| formula | symmetry | theory | result |
|---|---|---|---|
| Ce2Os2I | P-6m2 | r²SCAN | average volume per atom 29 Å³ per atom |
| CdO2S5W2 | C2, monoclinic | r²SCAN+D4 | crystallographic density D_x 4.38 g/cm3; energy relative to the most stable decomposition products 297 meV/atom |